When the (100) surface of Cd3SSe2 in I-4m2 (8.6 Å film) is calculated with r²SCAN, the ionization potential is 6.04 eV.

When the (110) surface of Ca2SrPBi in P4/mmm (12.3 Å film) is calculated with PBE, the ionization potential is 3.62 eV.